DFT results

Task: estimate the HSE06 result for Zn_Al–Zr_Al in aluminum nitride (charge -1, spin 1/2, about Cs symmetry, nucleus: N with 3 Al at 1.84 to 1.87 Å and 1 Zr at 2.13 Å, 2.13 Å from the atom with the most spin, mean of 2 alike).
Answer: isotropic hyperfine parameter A_iso of ¹⁴N -1.20 MHz, ¹⁴N anisotropic hyperfine constant b (A∥ = a + 2b) 1.67 MHz, ¹⁴N NQCC -0.73 MHz, electric field gradient asymmetry parameter 0.58, integrated spin magnetization in the atom's Voronoi volume 0.047 electrons and PAW-sphere p spin population of the atom 0.008 electrons

Q: What does DD-PBE0 on HSE06 geometries give for S_N–V_Ga in gallium nitride (charge -1, spin 1/2, about C1 symmetry, nucleus: N with 3 Ga at 1.93 to 1.94 Å, with the most spin)?
A: The isotropic hyperfine parameter A_iso of ¹⁴N is 35.1 MHz, the ¹⁴N anisotropic hyperfine constant b (A∥ = a + 2b) is 38.4 MHz, the ¹⁴N NQCC is 4.03 MHz and the integrated spin magnetization in the atom's Voronoi volume is 0.834 electrons.